{"formula": "amorphous InGaZnO4 (cooled at 270 K/ps)", "case": "Zn atom (bonded to 3 O and 1 H; to 4 O without the defect; 1.66 Å from the defect) at an O vacancy with one H 3.5 Å away (charge -1; as H on metal; the missing O was bonded to 1 In and 3 Zn; the metals nearest to the vacant site are In at 1.6 Å, In at 1.8 Å, Zn at 2.0 Å, Zn at 3.6 Å and In at 3.9 Å)", "xc": "LAK on r2SCAN geometries", "remark": "such values missed their lab check; a learned potential made the glass; metals trap two of the electrons, and in HSE06 such forms are almost never as stable as charge +1; includes a lasting rearrangement of the glass", "QCC C_Q for Zn-67 [MHz]": 20.9}
{"formula": "antiferrodistortive TiSrO3", "case": "osmium-on-titanium substitution (OsTi), net spin 3 μB at charge +1 and 2 μB at charge 0", "xc": "HISS + one-dimensional multiphonon theory with HSE06 coupling", "remark": "depends on the cell's size; may include a distortion of the host itself; other routes probably dominate; such values missed their lab check badly, and real capture can be far faster", "direct multiphonon-emission cross section for valence-band hole capture at 300 K, q = 0 [cm²]": 3e-24}
{"formula": "hydroxylated (101) face of α-cristobalite SiO2 with 4.9 OH nm⁻² present as single silanols", "case": "band of the Si-O stretch of OH bonded to Si (mixed with the motion of the slab's own bonds; bend of OH bonded to Si; 5 modes per cell) at the reacting site before the step Ta-O-H* + HfCl4 → Ta-O-HfCl3* + HCl (earlier: TaCl5 binds at O-H and loses Cl as HCl, then H2O replaces the grafted group's Cl with OH, releasing HCl (four times)), 1.6 nm² cell", "xc": "r2SCAN+rVV10", "remark": "not checked against measurements", "surface-normal component of the infrared intensity per cell [km/mol]": 310}
{"formula": "3C-SiC", "sg": "F-43m", "case": "oxygen-on-carbon substitution (OC), net spin 0 μB at charge +2 and 1 μB at charge +1", "xc": "DD-r2SCAN", "remark": "such barriers missed their lab check, and real ones can be far lower", "ΔEb for electron capture, q = +2 (classical, from potential energy curves along the configuration coordinate) [eV]": 0.28, "Marcus activation energy for electron capture by the defect in charge state +2 [eV]": 0.26}
{"formula": "Ru", "sg": "P63/mmc", "case": "Ta-C pair (Ta on Ru's site and interstitial C), 96-site supercell", "xc": "DFT (r2SCAN)", "remark": "not checked against measurements", "Eb of the most stable configuration found (Eb > 0 for attraction) [eV]": 0.245}
{"formula": "SiGe (F-43m) with Mg on 1.56% of the Si sites (3.7×10²⁰ cm⁻³)", "case": "ordered alloy, periodic array of neutral dopants, at the undoped r2SCAN lattice, no spin-orbit coupling", "xc": "DFT (r2SCAN)", "remark": "not checked against measurements; its carriers are neither clearly free nor bound", "L-valley energy relative to the conduction band minimum in the undoped host [eV]": 0.421, "doping-induced change in the conduction valley offset EL − Ec [eV]": -0.006}
{"formula": "Ir(111), with a quarter layer of O in fcc hollows (2×2)", "case": "band of the wag of CH2 bonded to two C (2 modes per cell) at the reacting site after the step Ru(EtCp)2 → C14H17Ru* + H* (Ru(EtCp)2 dissociates at a C-H bond of an ethyl's CH3), 1.0 nm² cell", "xc": "r2SCAN+rVV10", "remark": "such values missed their lab check in r2SCAN+rVV10; the product may have lower forms", "lowest harmonic normal-mode frequency within the band [cm-1]": 1299, "highest harmonic normal-mode frequency within the band [cm-1]": 1325}
{"formula": "Mo(110) with no preadsorbed species", "case": "band of the antisymmetric deformation of CH3 bonded to Mo and Si (the higher in wavenumber of 2 such; 2 modes per cell) at the reacting site before the step Cl* + SiMe3* → SiMe3Cl (earlier: SiMe3Cl dissociates at its bond to Cl), 1.1 nm² cell", "xc": "r2SCAN+rVV10", "remark": "not checked against measurements", "surface-normal component of the infrared intensity per cell [km/mol]": 0.6}
{"formula": "gaseous Pt(CO)3(PMe3)⁺", "case": "doublet, cation of: tricarbonyl(trimethylphosphine)platinum", "xc": "ωB97X-D3(BJ)", "min. Pt-C distance (centre to ligand) [angstrom]": 1.973, "longest center-to-ligand Pt–C distance [angstrom]": 2.026, "platinum–phosphorus distance [angstrom]": 2.338, "minimum bond angle θ(C–Pt–C) [degrees]": 96, "largest ∠C–Pt–C [degrees]": 153, "smallest C–Pt–P bond angle [degrees]": 90}
{"formula": "monoclinic HfO2", "sg": "P21/c", "case": "W on Hf's site next to Zr on Hf's site, charge 0, spin 1, about C1 symmetry, nucleus: O with 1 W at 2.13 Å and 3 Hf at 2.14 to 2.25 Å, 2.13 Å from the atom with the most spin", "xc": "DD-PBE0 on HSE06 geometries", "isotropic hyperfine parameter a for ¹⁷O [MHz]": -0.36, "electron–nuclear dipolar coupling constant T for ¹⁷O (A∥ = A_iso + 2T) [MHz]": -2.63, "electric quadrupole interaction constant eQV_zz/h of O-17 [MHz]": -1.94, "integrated spin magnetization in the atom's Voronoi volume [electrons]": 0.058}
{"formula": "the reaction Al(CH3)3* + CoCl2* → Al(CH3)3Cl* + CoCl* on Co(0001)", "xc": "harmonic transition-state theory on rev-vdW-DF2", "remark": "this method missed its lab check on barriers; a bond is so stretched that an adsorbate may be little more than its pieces; only an estimate, as no saddle converged; a reactant or product has no intact minimum", "log10 of the site-normalized backward rate constant in s⁻¹ at unit coverages, 300 °C": -2.8}
{"formula": "clean Si(001)-2×1", "case": "band of the Ge-Si stretch of SiH2 bonded to Cl and Ge (mixed with the motion of the slab's own bonds; one mode per cell) at the reacting site after the step SiH3Cl(g) → SiH2Cl* + H* (at the two atoms of one dimer (bare Si and bare Ge)), 2.4 nm² cell", "xc": "rev-vdW-DF2", "remark": "the product may have lower forms", "average length of the bonds undergoing the stretching vibration [angstrom]": 2.386}
{"formula": "bare (111)-oriented aluminum surface", "case": "ordered monolayer of the phosphonic acid C12H11O3P (R-PO(OH)2 → RPO3H* + ½ H2, R = biphenyl-4-yl), 3.63 molecules per nm², 1 per cell", "xc": "rev-vdW-DF2", "remark": "not checked against measurements; a thicker slab binds a little more weakly", "ΔE_rxn per molecule (vs uncoated surface + gas, negative if favourable) [eV]": -3.15, "grafting energy per unit area from the vapour onto the ungrafted surface (negative = favourable) [eV/nm²]": -11.4}
{"formula": "bare Ge(100), with buckled dimers (p(2×2))", "case": "surface Ge atom (bonded to 3 Ge, and to Cl of the adsorbate; 0.6 Å below the adsorbate-free surface's top heavy atom) beside intact adsorbed BCl3, coverage 0.78 per nm²", "xc": "r2SCAN+rVV10", "remark": "partly dissociated, with a bond stretched by over 18%; at best metastable, as a reacted form is lower", "d_min(Ge–Ge) [angstrom]": 2.44, "largest bond length d(Ge–Ge) [angstrom]": 2.58, "Ge(surface)-Cl(adsorbate) bond distance [angstrom]": 2.43}
{"formula": "ZrHfO4", "sg": "Pc", "case": "rhodium-on-hafnium substitution (RhHf), net spin 1 μB at charge 0 and 0 μB at charge -1", "xc": "DFT (r2SCAN)", "remark": "the host also self-traps holes; such values missed their lab check", "PL FWHM (0 K, hole capture, initial charge -1) [eV]": 0.47}
{"formula": "the aqueous cleavage of the Si-N bond of SiF3-N(CH3)2 (a cluster model of SiCN) by OH⁻", "case": "3 further explicit waters, etchant at 1 mol/L, associative path", "xc": "ωB97M-V/SMD//B3LYP-D4", "remark": "this method missed its lab check", "electronic energy of the reactant complex relative to the isolated reactants [kJ mol⁻¹]": -21.7, "electronic energy change from the isolated reactants to the first TS (silicon–oxygen bond formation and hydrogen transfer) [kJ mol⁻¹]": -19.4, "electronic energy of the first intermediate (adduct) relative to the separated reactants [kJ mol⁻¹]": -135.4, "electronic energy of the second saddle point (H transfer) relative to the separated-reactant asymptote [kJ mol⁻¹]": -108.3, "relative electronic energy of the second intermediate (adduct, separated reactants set to zero) [kJ mol⁻¹]": -129.9, "relative electronic energy of TS3 (transfer of 2 H, separated reactants = 0) [kJ mol⁻¹]": -121.2}
{"formula": "a-GaZnO (Ga:Zn = 1:5)", "case": "Zn atom (with a share of the trapped electrons; neighbours O at 1.94, 2.10 and 2.13 Å; nearest metal Zn at 2.38 Å; 1.65 Å from the defect) at an O vacancy (charge 0; the missing O was bonded to 4 Zn; nearest metals Zn at 1.6 Å, Zn at 1.7 Å, Zn at 1.9 Å, Zn at 2.4 Å and Zn at 3.1 Å)", "xc": "HSE06 ΔSCF on r2SCAN geometries", "remark": "not checked against measurements; a learned potential made the glass", "Zn 2p chemical shift in binding energy, referenced to the average of all Zn sites in the defect-free film [eV]": -0.41}
{"formula": "near-interface Si dangling bond with two O and one Si back-bonds at SiO2 on Si(001) (model 2)", "case": "0.9 Å into the amorphous SiO2 from interface 1, total charge 0, reaction: Si-H + NH3 → Si-NH2 + H2", "xc": "RPBE", "remark": "one path at one site in one model; not checked against measurements", "E_rel of the initial state (ref. charge-neutral passivated site alone and free NH3) [eV]": 0.32, "transition-state energy relative to the isolated neutral passivated site and gas-phase NH3 [eV]": 1.61, "relative energy of the final state (zero = neutral passivated site alone + NH3 gas) [eV]": 0.99}
{"formula": "zircon-type ZrSiO4", "case": "aluminum–vacancy defect pair (AlSi–VO), charge 0, spin 1/2, about Cs symmetry, nucleus: Si with 4 O at 1.63 to 1.65 Å, 5.51 Å from the atom with the most spin", "xc": "r2SCAN on HSE06 geometries", "remark": "the isotropic part lacks core polarization", "isotropic hyperfine interaction with the ²⁹Si nucleus [MHz]": -16.7, "axial spin-dipolar term b of the ²⁹Si A-tensor (A∥ = a_iso + 2b) [MHz]": -0.64}
{"formula": "clean α-Al2O3(0001) slab", "case": "surface Al atom (bonded to 3 O, and to Cl of the adsorbate; 0.5 Å above the adsorbate-free surface's top heavy atom) beside the adsorbed product of the step BCl3 → BCl2* + Cl*, coverage 0.73 per nm²", "xc": "r2SCAN ΔSCF on r2SCAN+rVV10 geometries", "remark": "its lab check passed, but had no case like this; its calibration, in a metal, may not carry over; the product may have lower forms", "Al 2p3/2 core ionization energy (relative to the vacuum level of the surface with no adsorbate, calibrated using one experimental peak) [eV]": 78.09}
{"formula": "InP", "case": "carbon-on-phosphorus substitution (CP), charge -1", "xc": "PBEsol (partly with r2SCAN force constants) + T-matrix", "remark": "not checked against measurements; the defect's scattering is probably a little low; a charged defect's resonance can depend on the cell's size", "lowest resonant phonon-scattering frequency, sharp or broad, from the scattering phase shifts [THz]": 2.8}
{"formula": "a-InGaO (In:Ga = 1:2)", "case": "O atom (bonded to 2 In and 1 Ga; 2.08 Å from the defect) at an O vacancy with two H 3.5 and 4.1 Å away (charge 0; as two H on metals; the missing O was bonded to 1 In and 2 Ga; the metals nearest to the vacant site are Ga at 2.0 Å, In at 2.0 Å, Ga at 2.3 Å, In at 3.0 Å and In at 3.5 Å)", "xc": "LAK on r2SCAN geometries", "remark": "such values missed their lab check; a learned potential made the glass", "electric quadrupole coupling constant C_Q of the O-17 nucleus [MHz]": 3.63}
{"formula": "bare wurtzite ZnO(10-10)", "case": "C atom (in C3H9Si; bonded to 3 H and Si; C-Si 1.88 Å) of reacted SiMe3Cl (split into C3H9Si (on O) and Cl (on Zn)), coverage 0.75 per nm²", "xc": "PBEsol ΔSCF on r2SCAN+rVV10 geometries", "remark": "not checked against measurements; other products may be lower", "shift of the carbon 1s binding energy from that of carbon bonded to 3 H and one Si in trimethylsilyl chloride vapour [eV]": -0.85}
{"formula": "rhombohedral LaAlO3", "sg": "R-3c", "case": "N on O's site, net spin 0 μB at charge +3 and 1 μB at charge +2, in a metastable form at charge +3", "xc": "DD-r2SCAN", "remark": "one charge is never the lowest (negative U)", "(3+/2+) defect level above the top of the valence band [eV]": 0.89, "(3+/2+) defect level below the bottom of the conduction band [eV]": 5.35}